r2SCAN+D3 run on NbAs2S2 (space group R-3m) finished: computed band gap = 0.00 eV